| Compound | Symmetry | System | Functional | Result |
|---|---|---|---|---|
| Pt2Ni2GeSi3 | Pm | +0.8% biaxial strain in the (001) plane | DFT (PBEsol) | density of states within about 0.2 eV of the Fermi level 0.304 states/eV per atom; energy relative to the unstrained cell 1.349 meV/atom; mean in-plane stress, positive in tension 2.148 GPa |
| InBNAs | P3m1, trigonal | 0.5 GPa | DFT-LDA | density of states within about 0.2 eV of the Fermi level 0.389 states/eV per atom |